First-principles data

BaIn3Sn2 (C2/m, #12); r2SCAN meta-GGA; width of the hyperbolic frequency range: 0.00 eV; average interband contribution to Im(ε) in the 800–2500 nm range: 38
NbSi (Pnma, #62); r2SCAN meta-GGA; width of the hyperbolic frequency range: 0.00 eV; average interband contribution to Im(ε) in the 800–2500 nm range: 35
Ca4ZrTa3N8 (R-3m, #166); r2SCAN meta-GGA; width of the hyperbolic frequency range: 0.22 eV; average interband contribution to Im(ε) in the 800–2500 nm range: 2.1
Hf4SnC2S (P-6m2, #187); r2SCAN meta-GGA; width of the hyperbolic frequency range: 0.00 eV; average interband contribution to Im(ε) in the 800–2500 nm range: 28
ZrTi2Ir2In3 (Amm2, #38); r2SCAN meta-GGA; width of the hyperbolic frequency range: 0.00 eV; average interband contribution to Im(ε) in the 800–2500 nm range: 51
Ni2RhBi4 (C2/m, #12); r2SCAN meta-GGA; width of the hyperbolic frequency range: 0.00 eV; average interband contribution to Im(ε) in the 800–2500 nm range: 50
YIn2 (I41/amd, #141); r2SCAN meta-GGA; width of the hyperbolic frequency range: 0.00 eV; average interband contribution to Im(ε) in the 800–2500 nm range: 48
BaAgIn2 (R-3m); r2SCAN meta-GGA; width of the hyperbolic frequency range: 0.00 eV; average interband contribution to Im(ε) in the 800–2500 nm range: 24